Within vdW-DF2, Ge4As7N (space group R3) is found to have a mean density of states in a window of roughly ±0.4 eV centred on EF of 0.605 states/eV per atom. Ba2Sr2P2O (space group I4/mmm) was studied in MACE-MPA-0 (machine-learned potential), where its formation energy per atom equals -1.58 eV atom⁻¹.